DFT results

1. aqueous cleavage of the Si-C bond of Si(OH)3-CH=CH2 (a cluster model of a low-k film, as made or after a plasma) by F⁻, microsolvated by 3 extra waters, 1 mol/L etchant, associative route: ωB97M-V/SMD//B3LYP-D4 (remark: this method missed its lab check) gas-phase electronic contribution to the activation free energy at 25 °C -17.0 kJ mol⁻¹, continuum solvation contribution to ΔG‡ at 25 °C 91.3 kJ mol⁻¹, ΔZPE‡ at 25 °C 5.6 kJ mol⁻¹, thermal enthalpy part of the Gibbs energy barrier at 25 °C -5.7 kJ mol⁻¹, entropic component of the activation free energy (−TΔS, 25 °C) 67.0 kJ mol⁻¹
2. aqueous cleavage of the Si-N bond of Si(OPO(OH)2)(OH)2-NHSiH3 (a cluster model of nitride in phosphoric acid) by water (helped by H3PO4), microsolvated by 3 extra waters, 1 mol/L etchant, associative route: ωB97M-V/SMD//B3LYP-D4 (remark: this method missed its lab check; ωB97M-V's Si-N barriers are far below those from measured etch rates) gas-phase electronic contribution to the activation free energy at 25 °C -61.2 kJ mol⁻¹, continuum solvation contribution to ΔG‡ at 25 °C -2.2 kJ mol⁻¹, ΔZPE‡ at 25 °C 15.8 kJ mol⁻¹, thermal enthalpy part of the Gibbs energy barrier at 25 °C -5.9 kJ mol⁻¹, entropic component of the activation free energy (−TΔS, 25 °C) 70.4 kJ mol⁻¹
3. aqueous Si(OH)2F-CH2SiH3 + OH⁻ reaction (Si-C bond broken, SiC or SiCO cluster model), microsolvated by 3 extra waters, 1 mol/L etchant, associative route: ωB97M-V/SMD//B3LYP-D4 (remark: this method missed its lab check) gas-phase electronic contribution to the activation free energy at 25 °C 103.4 kJ mol⁻¹, continuum solvation contribution to ΔG‡ at 25 °C 14.5 kJ mol⁻¹, ΔZPE‡ at 25 °C -6.2 kJ mol⁻¹, thermal enthalpy part of the Gibbs energy barrier at 25 °C -2.3 kJ mol⁻¹, entropic component of the activation free energy (−TΔS, 25 °C) 5.7 kJ mol⁻¹
4. Si-Si cleavage reaction between F⁻(aq) and the SiH2(OH)-Si(OH)3 cluster model of silicon, microsolvated by 3 extra waters, 1 mol/L etchant, associative route: ωB97M-V/SMD//B3LYP-D4 (remark: this method missed its lab check) gas-phase electronic contribution to the activation free energy at 25 °C -119.7 kJ mol⁻¹, continuum solvation contribution to ΔG‡ at 25 °C 110.0 kJ mol⁻¹, ΔZPE‡ at 25 °C 16.8 kJ mol⁻¹, thermal enthalpy part of the Gibbs energy barrier at 25 °C -5.9 kJ mol⁻¹, entropic component of the activation free energy (−TΔS, 25 °C) 66.0 kJ mol⁻¹